Mn1 Pt9 Sc2 in P4/mmm by DFT (r2SCAN) → D(E) averaged from about 0.4 eV below to about 0.4 eV above EF 0.661 states/eV per atom, spin polarization near the Fermi level 10.98 %, maximum local spin moment 4.065 μB
As1 Ca1 N1 Ni1 in P4/nmm, substitutional barium impurity at the calcium site, site fraction 1/8 by rev-vdW-DF2 → D(E) averaged from about 0.4 eV below to about 0.4 eV above EF 0.397 states/eV per atom